HSE06 run on Pt2Pd3 (I4/mmm), neutral Pd vacancy (next to 4 Pd and 8 Pt), 25-atom cell, Pd-rich (remark: doubtful: it includes the strain energy of another functional's geometry) finished: defect formation enthalpy ΔHf = 1.07 eV
HSE06 run on Sc2Hf2N3 (P-1), neutral C interstitial, 28-atom cell, from the pure elements (remark: doubtful: it includes the strain energy of another functional's geometry) finished: defect formation enthalpy ΔHf = -2.04 eV